Calculated properties

When EuCuGa₂ (space group Cmcm) is calculated with DFT-HSE06, the DOS within ~0.4 eV of EF is 0.348 states/eV per atom, the near-EF spin polarization is 1.13 % and the maximum local spin moment is 6.971 μB.
When substitutional Ga on the In site in Pt₄Pd₅In₄ (space group P1̄) (substitution level 1/8) is calculated with MACE-MPA-0 (machine-learned potential), the substitution energy is -0.2 eV.
We ran DFT-PBEsol on substitutional F on the O site (next to 2 Nb) in NaBa₃Nb₂O₉ (space group P3̄m1) (substitution level 1/18) and found that its DOS within ~0.4 eV of EF is 0.453 states/eV per atom.
We ran PET-MAD-S 1.6 (machine-learned potential) on Fr4Zn2Cd2SbAs3 (space group Imm2) and found that its maximum zone-centre phonon frequency ω_max of the modelled cell is 231.3 cm-1 and its ΔE_mix vs. P6̄m2 Fr₂ZnCdAs₂ and P6̄m2 Fr₂ZnCdSb₂ is 23.76 meV per atom.
We ran DFT (LDA) on a neutral Ti antisite on the Mn site in TiMn₂S₆ (space group P3̄m1) (supercell of 36 atoms) (remark: doubtful: the moment doesn't fit the electron count, so bands are partly filled on this k-mesh) and found that its cell spin magnetic moment is 20.69 μB and its maximum local spin moment is 3.228 μB.
We ran DFT-r2SCAN on Ba2OsH6 (space group Fm-3m) and found that its mean atomic volume is 15 Å3/atom.
We ran DFT-r2SCAN on the (001) surface of BaPdZn2 (space group Cmcm) (7.6 Å film) and found that its surface formation energy is 0.7 J m⁻².
When substitutional Co on the Pd site in FePtPdCu (space group I4̄m2) (substitution level 1/8) is calculated with DFT-r2SCAN, the DOS within ~0.4 eV of EF is 0.414 states/eV per atom, the near-EF spin polarization is -41.31 %, the cell spin magnetic moment is 33.08 μB and the maximum local spin moment is 3.449 μB.